Simulation summary

[PBEsol] fluorite ceria, ε_[001] = -1.5%, uniaxial: lowest optical phonon at the zone centre (negative if imaginary) = 285.5 cm⁻¹
[PBEsol] ordered In0.2Al0.8P (R3m): lowest optical phonon at the zone centre (negative if imaginary) = 48.82 cm⁻¹, mean electronic relative permittivity = 8.752, mean lattice thermal conductivity at 300 K = 30.26 W/(m K), lattice thermal conductivity across the c axis at 300 K = 39.10 W/(m K), mean lattice thermal conductivity at 300 K with a single isotope of each element = 30.30 W/(m K), long-wavelength refractive index (mean over directions) = 2.958
[PBEsol] ordered Cd0.5Zn0.5Se (P-4m2), +2% isotropic strain within the (001) plane: lowest optical phonon at the zone centre (negative if imaginary) = 52.66 cm⁻¹
[PBEsol] Br5ClCs2V2 (Amm2) (remark: not the ground state): lowest optical phonon at the zone centre (negative if imaginary) = 29.00 cm⁻¹